First-principles data

crystal & symmetry & case & method & density of states within about 0.4 eV of the Fermi level [states/eV per atom] & energy relative to the Amm2 order [meV/atom] \\
\hline
Ru$_{4}$PtNi & Cm & Cm-type order, 38% pairs of dissimilar atoms & DFT (PBEsol) & 1.179 & 9.322 \\